* splitting of CH2NH2* into co-products CH2* and NH2* on the (321) face of molybdenum: r2SCAN+rVV10//rev-vdW-DF2 (remark: not checked against measurements) energy of reaction with all species adsorbed separately -1.30 eV
* monoclinic HfO2 (P21/c), interstitial Mo, charge -1, spin 1/2, about C1 symmetry, nucleus: Mo with 5 O at 2.12 to 2.36 Å and 3 Hf at 2.53 to 2.82 Å, part of the defect and with the most spin: PBEsol on HSE06 geometries (remark: transition-metal guests' couplings missed their lab check; the orbital term is left out, and may be large) isotropic ⁹⁵Mo hyperfine coupling a 40.6 MHz, axial ⁹⁵Mo hyperfine coupling b (A∥ = a + 2b) 24.5 MHz